DFT results

We ran rev-vdW-DF2 on the conversion of surface-bound CH3CH2OH to surface-bound CH2CH2OH and one H adatom on Ru(0001) with acac preadsorbed at an areal density of 2.5 nm⁻² (1.59 nm² cell, acac: acetylacetonate) (remark: this method missed its lab check on clean surfaces' barriers; any barrier to entering the layer is left out) and found that its transition-state energy relative to the gas-phase reactant is -0.18 eV.
We ran optB88-vdW//rev-vdW-DF2 on the reaction chd* → cyclo[CH2CHCHCHCHCH]* + H* on Rh(111) precovered with 2.5 Me-amd per nm² (1.57 nm² cell, Me-amd: N,N'-dimethylacetamidinate, chd: 1,3-cyclohexadiene) (remark: the same calculation in rev-vdW-DF2 missed its lab check on clean surfaces' barriers; any barrier to entering the layer is left out) and found that its transition-state energy relative to the gas-phase reactant is -1.22 eV.
We ran rev-vdW-DF2 on the reaction Cu(P(CH3)3)(acac)* → Cu(P(CH3)3)* + acac* on Al-terminated θ-CuAl2(001) precovered with 8.2 O per nm² (1.83 nm² cell, acac: acetylacetonate) (remark: this method missed its lab check on clean surfaces' barriers; the layer has a lower arrangement that the search missed; the saddle has no imaginary mode on a rigid slab; the surface itself rearranges; counts from the reactant's rearranged layer; the search may have missed a lower arrangement of the layer; any barrier to entering the layer is left out; the saddle is mainly another motion than the bond's breaking) and found that its transition-state energy relative to the gas-phase reactant is -3.54 eV.
When the reaction Ni(CH2CHCH2)(Cp)* → Ni(CH2CHCH)(Cp)* + H* on Ni/Si-terminated NiSi(111) precovered with 2.6 N(CH3)2 per nm² (1.16 nm² cell) is calculated with rev-vdW-DF2 (remark: this method missed its lab check on clean surfaces' barriers; the layer rearranges into a higher form than its reference, and a lower one may exist; the barrier may be too low, as DFT didn't follow the whole path; any barrier to entering the layer is left out), the transition-state energy relative to the gas-phase reactant is -0.06 eV.